Computed values

Crystal	Functional	Remark	Energy at the step's foot relative to the terrace [eV]
isolated Cu adatom at an Zn-alloyed A-type step edge on Cu(111) (Zn in alternate edge sites)	r²SCAN+rVV10	the added element's arrangement is assumed	-0.671